DFT results

## ZrAuGa [P-6m2]
DFT (r2SCAN) results
r²SCAN adhesion energy per unit area on copper (001): 2.91 J/m^2
r2SCAN interface energy with Cu(001): 0.64 J/m^2
W$_{ad}$/W$_{coh}$ with Cu(001) (r2SCAN): 0.833

## trigonal CaMg$_{2}$N$_{2}$ (0001) covered by trigonal SrGeTeO$_{6}$ (0001)
r2SCAN+rVV10 with HSE06 band edges results
valence band offset (SrGeTeO$_{6}$ relative to CaMg$_{2}$N$_{2}$): -3.97 eV
conduction band offset (SrGeTeO$_{6}$ relative to CaMg$_{2}$N$_{2}$): -2.03 eV

## Fe3 Pd4 [No. 139]
DFT (r2SCAN) results
largest local moment: 3.30 μ_B
μ_0M_s: 1.30 T
magnitude of the spin polarization at the Fermi level: 59 %
ferromagnetic stabilization energy relative to the lowest competing magnetic order: 9 meV per magnetic atom

## cubic NiAl (110)/tetragonal BaMoO$_{4}$ (001) Schottky contact
r2SCAN+rVV10 with HSE06 band edges results
remark: this method failed a lab check: a barrier's change between two metals on one substrate
electron barrier height: 0.898 eV
hole barrier height: 4.63 eV

## tetragonal Ta$_{2}$Si (211) on an orthorhombic Cu$_{2}$ZnSiS$_{4}$ (110) substrate
r2SCAN+rVV10 results
smallest cross-interface atomic separation: 2.29 Å
interfacial dipole: -0.135 eV

## β-AlIn$_{0.5}$Ga$_{0.5}$O$_{3}$/β-Ga$_{2}$O$_{3}$ heterojunction, (010) orientation, at the in-plane lattice constant of β-Ga$_{2}$O$_{3}$
a dielectric-dependent hybrid with spin–orbit coupling results
remark: this method failed a lab check: barrier for holes
valence band offset (β-AlIn$_{0.5}$Ga$_{0.5}$O$_{3}$ relative to β-Ga$_{2}$O$_{3}$): -0.0365 eV

## interface between Pt (111) and Ga$_{2}$O$_{3}$ (010) (β-gallia structure)
r2SCAN+rVV10 results
interfacial distance: 2.06 Å

## InSe (0001) (P$\bar{6}$m2) on a cubic CaF$_{2}$ (111) substrate
r2SCAN+rVV10 results
interfacial work of separation: 0.295 J/m^2
smallest cross-interface atomic separation: 3.38 Å
interfacial dipole: -0.0568 eV